When BaCa$_4$Cd [P4/mmm, tetragonal] ((001) in-plane biaxial strain of -1.5%) is calculated with PBEsol, the density of states within about 0.2 eV of the Fermi level is 1.233 states/eV per atom and the mean in-plane stress, positive in tension is -0.409 GPa.

We ran SCAN+rVV10 on In2B3As2Sb3 [Imm2] and found that its density of states within about 0.2 eV of the Fermi level is 0.154 states/eV per atom.

When ordered Sn$_3$Te$_{0.5}$Se$_{1.5}$ [Amm2, orthorhombic] is calculated with HSE06, the density of states within about 0.2 eV of the Fermi level is 0.321 states/eV per atom.

When ordered Al$_{0.5}$Ga$_{0.5}$ [P$\bar{6}$m2, hexagonal] is calculated with v2-sregTM, the density of states within about 0.2 eV of the Fermi level is 0.420 states/eV per atom.

We ran r2SCAN+rVV10 on NiIr$_2$ [P$\bar{3}$m1, trigonal] and found that its density of states within about 0.2 eV of the Fermi level is 1.083 states/eV per atom, its mean Fermi velocity is 4.480 10⁵ m/s, its spin polarisation near the Fermi level is -23.20 % and its largest spin moment on one atom is 0.529 μB.

We ran LDA on TaMo$_6$ [R$\bar{3}$m, rhombohedral] ((0001) in-plane biaxial strain of +2%) and found that its density of states within about 0.2 eV of the Fermi level is 0.527 states/eV per atom, its energy relative to the unstrained cell is 16.52 meV/atom and its mean in-plane stress, positive in tension is 8.354 GPa.

When CaMgPd$_2$Ge$_2$ [P$\bar{3}$m1, trigonal] is calculated with WC, the density of states within about 0.2 eV of the Fermi level is 0.430 states/eV per atom.

When Mg2Sc2Ni [I4/mmm] (-1% biaxial strain in the (001) plane) is calculated with OFR2, the density of states within about 0.2 eV of the Fermi level is 0.545 states/eV per atom, the energy relative to the unstrained cell is 1.130 meV/atom and the mean in-plane stress, positive in tension is -0.709 GPa.

When Pt$_7$Ni$_2$ [P$\bar{3}$1m, trigonal] is calculated with PBEsol+SOC, the density of states within about 0.2 eV of the Fermi level is 1.653 states/eV per atom, the largest spin moment on one atom is 0.765 μB and the largest orbital moment on one atom, in size is 0.123 μB.

We ran LDA on rock-salt AlP [Fm-3m] and found that its density of states within about 0.2 eV of the Fermi level is 0.346 states/eV per atom and its mean Fermi velocity is 6.530 10⁵ m/s.

We ran HSE06 on MgTiCuPt [F$\bar{4}$3m, cubic] and found that its density of states within about 0.2 eV of the Fermi level is 0.598 states/eV per atom and its mean Fermi velocity is 4.237 10⁵ m/s.

When V$_3$B$_4$ [Immm, orthorhombic] (-1% [100] uniaxial strain) is calculated with PBEsol, the density of states within about 0.2 eV of the Fermi level is 0.403 states/eV per atom, the energy relative to the unstrained cell is 1.604 meV/atom and the uniaxial stress, positive in tension is -6.227 GPa.

We ran HSE06 on W$_2$RuAg [Cmmm, orthorhombic] and found that its density of states within about 0.2 eV of the Fermi level is 0.432 states/eV per atom.

We ran mBEEF on Sr4ZnIn [P4/mmm] (+2.4% uniaxial strain along [001], other dimensions held) and found that its density of states within about 0.2 eV of the Fermi level is 0.817 states/eV per atom.

We ran MN15-L on TiO [P$\bar{6}$2m, hexagonal] ((0001) in-plane biaxial strain of +3%) and found that its density of states within about 0.2 eV of the Fermi level is 0.107 states/eV per atom.

We ran LDA on Ti$_2$CSn [R$\bar{3}$m, rhombohedral] and found that its density of states within about 0.2 eV of the Fermi level is 0.610 states/eV per atom and its mean Fermi velocity is 3.779 10⁵ m/s.